r2SCAN+rVV10 run on Sr2La2Bi3 (I213) finished: ρ_calc = 7.23 g/cm^3, energy relative to competing phases = 30 meV atom⁻¹, cohesive energy = 4.01 eV per atom, electronic DOS g(EF) = 0.54 per eV per atom
r2SCAN+U run on FeVSi2O6 (Pbcn, orthorhombic) finished: ρ_calc = 3.81 g/cm^3
r2SCAN run on MgAl2O4 spinel (Fd-3m) finished: ρ_calc = 3.58 g/cm^3, energy relative to competing phases = -41 meV atom⁻¹, cohesive energy = 6.15 eV per atom; vs lab value: density 3.55 g/cm³ (spinel, specific gravity of mineral), cohesive energy 6.101 eV per atom
r2SCAN+rVV10 run on Ge5SbTe7 (Cm) finished: ρ_calc = 6.27 g/cm^3, energy relative to competing phases = 59 meV atom⁻¹, cohesive energy = 3.15 eV per atom, electronic DOS g(EF) = 0.41 per eV per atom
r2SCAN+rVV10 run on Ti2SnSeS4 (P2_1/c, monoclinic) finished: ρ_calc = 4.04 g/cm^3, energy relative to competing phases = 12 meV atom⁻¹, cohesive energy = 4.78 eV per atom, electronic DOS g(EF) = 0.13 per eV per atom
r2SCAN run on BaSnTeO6 (P312, trigonal) finished: ρ_calc = 5.56 g/cm^3, energy relative to competing phases = -33 meV atom⁻¹, cohesive energy = 4.69 eV per atom
r2SCAN run on Bi3Pd3O11 (Pn-3, cubic) finished: ρ_calc = 9.16 g/cm^3, energy relative to competing phases = -38 meV atom⁻¹, cohesive energy = 3.85 eV per atom, electronic DOS g(EF) = 0.14 per eV per atom
r2SCAN+rVV10 run on MgIn2Se4 (I-4) finished: ρ_calc = 4.80 g/cm^3, energy relative to competing phases = 11 meV atom⁻¹, cohesive energy = 3.47 eV per atom
r2SCAN run on Ti5HgPbB8 (P3m1, trigonal) finished: ρ_calc = 7.20 g/cm^3, cohesive energy = 5.91 eV per atom, electronic DOS g(EF) = 0.245 per eV per atom
r2SCAN run on Mn2Ti7N9 (Fm-3m, cubic) finished: ρ_calc = 5.50 g/cm^3, energy relative to competing phases = 32 meV atom⁻¹, cohesive energy = 6.19 eV per atom, electronic DOS g(EF) = 0.40 per eV per atom
r2SCAN run on Ga2TaSbO8 (Pc, monoclinic) finished: ρ_calc = 7.27 g/cm^3, energy relative to competing phases = 16 meV atom⁻¹, cohesive energy = 5.43 eV per atom
r2SCAN run on IrPt6Ge (Fm-3m, cubic) finished: ρ_calc = 19.73 g/cm^3, energy relative to competing phases = 85 meV atom⁻¹, cohesive energy = 5.71 eV per atom, electronic DOS g(EF) = 0.88 per eV per atom
r2SCAN+U run on NaCaMg4Cr4Si5O20(AsO4) (I-4c2, tetragonal) finished: ρ_calc = 3.93 g/cm^3, energy relative to competing phases = 47 meV atom⁻¹
r2SCAN run on ordered HgSn0.5Si0.5P2 (I-4, tetragonal) finished: ρ_calc = 6.00 g/cm^3, energy relative to competing phases = 16 meV atom⁻¹, cohesive energy = 2.86 eV per atom
r2SCAN run on RhCu2Be3 (P4/mmm, tetragonal) finished: ρ_calc = 7.12 g/cm^3, energy relative to competing phases = 39 meV atom⁻¹, cohesive energy = 4.41 eV per atom, electronic DOS g(EF) = 0.27 per eV per atom
r2SCAN run on SmPdSn (P-62m, hexagonal) finished: ρ_calc = 9.26 g/cm^3, electronic DOS g(EF) = 0.32 per eV per atom